Computed values

According to HSE06 hybrid DFT, silicon dioxide [I4/m, #87] has a crystal density of 3.556 g/cm3, a nearest-neighbor distance averaged over all atoms of 1.761 Å, a unit cell dimension a of 9.183 Å, a c lattice constant of 2.662 Å and a mean distance between the silicon site and the 6 closest atoms of 1.777 Å. Experimentally, SiO2 (phase not stated) has a density of 2.65 g/cm³ (crystalline). At the GGA-PBEsol level, AgZnVO4 [I-4] (-0.8% biaxial strain in the (100) plane) shows a volume per atom of 14.9 A^3/atom. According to r²SCAN+D3(BJ), BiP₃S₆ [P2₁/m, #11] has a volume per atom of 21.9 A^3/atom. According to r²SCAN+SOC, Ba₂Au₃Ga [Pmm2, #25] has a volume per atom of 28.0 A^3/atom. At the r2SCAN meta-GGA level, Ca₂AuBi [Fm-3m, #225] (under biaxial strain of -1.5% in the (001) plane) (remark: without LO-TO splitting) shows a top zone-centre optical mode of 182 1/cm. At the r²SCAN0 level, KPtO₆I [P312, #149] (biaxially strained by +1.5% in the (11-20) plane, cell otherwise fixed) shows a calculated band gap Eg of 4.76 eV. According to WC, VMoSi3Ge [Cm] has an average DOS within approximately ±0.2 eV of the Fermi level of 0.361 states/eV per atom. According to GGA-PBEsol, AuAgCu2 [I4/mmm] has a calculated band gap Eg of 0.00 eV. At the r2SCAN meta-GGA level, BaSr₃S₄ [Cmmm, #65] (remark: doubtful) shows a conduction-band effective mass of 0.43 m0. At the r2SCAN meta-GGA level, Ti₂Mo₂Ru [I4/mmm, #139] (remark: without LO-TO splitting) shows a top zone-centre optical mode of 338 1/cm. At the r2SCAN meta-GGA level, Mg₆GeO₈ [Fm-3m, #225] (remark: without LO-TO splitting) shows a top zone-centre optical mode of 632 1/cm. At the DFT-LDA level, WTaMo₄ [Cmmm, #65] shows an average DOS within approximately ±0.2 eV of the Fermi level of 0.483 states/eV per atom.